First-principles data

| Crystal | Space group | System | experimental value | Functional | Remark | Result |
|---|---|---|---|---|---|---|
| MoCoSi (110) surface | F-43m | 7.8 Å film | - | PBEsol | - | E_surf 2.12 J m-2 |
| In3P2As (11-20) surface | P3m1 | 6.4 Å film | - | PBE | - | electron affinity (EA) 4.46 eV |
| HfTiSi4 | F222 | (110) surface, 4.2 Å film | - | r²SCAN | doubtful: it includes the strain energy of another functional's geometry | E_surf 1.93 J m-2 |
| α-MgPd3 | - | Cd substitutional on Pd (CdPd) (site 1 of 3), 4.17% Cd | - | PBE | doubtful | electronic DOS in a window of about ±0.4 eV centered on the Fermi energy 0.629 states/eV per atom |
| Al2PO5 | P-1 | - | - | r²SCAN | - | formation enthalpy -2.77 eV atom⁻¹ |
| Ruddlesden-Popper Sr2MnO4 | - | neutral Mn on the Sr site (MnSr), 28-atom cell | - | r²SCAN | - | average outward breathing displacement of the defect's nearest neighbours -0.050 Å; max. displacement of host atoms 0.444 Å |
| 4H diamond (C) | P63/mmc | (0001) surface, 4.1 Å film, hydrogen-capped | - | PBEsol | - | electron affinity (EA) 1.08 eV |
| ZrHfCN | R3m | neutral Zr on the Hf site (ZrHf), 28-atom cell, from the pure elements | - | MACE-MPA-0 (machine-learned potential) | - | formation enthalpy 0.23 eV |
| ordered Hf0.5Zr0.5Al3 (100) surface | I4mm | 4.0 Å film | - | PBE | - | calculated band gap Eg 0.00 eV |
| rock-salt NbC | Fm-3m | - | - | PBEsol | - | electronic DOS in a window of about ±0.2 eV centered on the Fermi energy 0.372 states/eV per atom; average band velocity magnitude at EF 7.968 10⁵ m/s |
| ordered Mg0.5Cd0.5Se | P3m1 | Sb substitutional on Se (SbSe) (next to 3 Cd and 1 Mg), 1 in 18 | - | LDA | doubtful: the moment doesn't fit the electron count, so bands are partly filled on this k-mesh | net spin magnetic moment per cell 0.753 Bohr magnetons; largest single-site spin moment (m_max) 0.312 Bohr magnetons |
| InGaBAs3 | P3m1 | neutral Ga on the In site (GaIn), 24-atom cell, from the pure elements | - | r²SCAN | - | formation enthalpy -0.58 eV |
| 2H delafossite CuInO2 (11-20) surface | - | 8.3 Å film | - | LDA | - | ionization potential 4.94 eV |
| MnFe2Si | Fm-3m | - | - | PBEsol | doubtful: the average over energy may be far from the value at the Fermi level itself, and can even change the other way | electronic DOS in a window of about ±0.2 eV centered on the Fermi energy 1.005 states/eV per atom |
| In2GaAl3P3As3 (010) surface | Cm | 18.2 Å film | - | HSE06 | - | ionization potential 5.66 eV |
| Ti3CN2 (010) surface | Immm | 8.5 Å film | - | LDA | - | electronic DOS in a window of about ±0.2 eV centered on the Fermi energy 0.310 states/eV per atom |
| GeSb2Te4 (10-11) surface | R-3m | 11.0 Å film | - | PET-OMat-S (machine-learned potential) | - | E_surf 0.19 J m-2 |
| ordered Ta0.5Nb0.5C (11-20) surface | P-6m2 | 9.2 Å film | - | LDA | - | work function Φ 4.40 eV |
| rock-salt HfN (001) surface | - | 13.6 Å film | - | PBE | - | electronic DOS in a window of about ±0.2 eV centered on the Fermi energy 0.277 states/eV per atom |
| Ti3CoPd2Ge3 | Amm2 | - | - | WC | - | electronic DOS in a window of about ±0.2 eV centered on the Fermi energy 0.771 states/eV per atom |
| SiGe2N4 | P21/m | - | - | PBE0@PBE | - | calculated minimum direct band gap 5.053 eV |
| ordered In0.5Ga0.5Se | P3m1 | - | - | LDA | doubtful: the gap is so narrow that the bands may be inverted | effective mass of electrons 0.06 m_0 |
| Ag (001) surface | - | 8.2 Å film | - | revPBE | - | electronic DOS in a window of about ±0.2 eV centered on the Fermi energy 0.273 states/eV per atom |
| InI | Cmcm | (001) surface, 11.7 Å film | - | LDA | - | electron affinity (EA) 3.83 eV |
| Pd2Pt4Ge3 (010) surface | Amm2 | 5.8 Å film | - | PBE | - | work function Φ 5.03 eV |
| ZrRuN2 (11-20) surface | R-3m | 4.9 Å film | - | rev-vdW-DF2 | - | calculated band gap Eg 0.00 eV |
| SrTiO3 | P4/mmm | under +1.5% of biaxial strain in the (001) plane | unstrained SrTiO3 (cubic perovskite, Pm-3m): band gap 3.3 eV (indirect, approximate) | PBE | - | calculated largest energy gap near the Fermi level 1.764 eV; calculated energy gap between occupied and unoccupied states 1.764 eV |
| In4AlAs2P2Sb | C2 | - | - | GW (G0W0@PBE) | - | calculated band gap Eg 0.92 eV |
| La2Pd2Cd | P4/mbm | neutral Cd on the Pd site (CdPd), 30-atom cell | - | r²SCAN | - | electronic DOS in a window of about ±0.4 eV centered on the Fermi energy 0.635 states/eV per atom |
| InAlS3 | P63/mmc | (10-10) surface, 13.5 Å film | - | PBEsol | - | ionization potential 5.45 eV |
| LiCrF4 | P2/m | - | - | PBE+U | - | largest single-site spin moment (m_max) 2.950 Bohr magnetons |
| Ta3CN2 | Amm2 | - | - | PBEsol | - | a-axis lattice constant 2.908 Å; lattice constant b 9.140 Å; unit cell dimension c 5.164 Å; density ρ 14.10 g/cc; mean NN distance 2.084 Å; minimum distance between any two atoms 2.033 Å |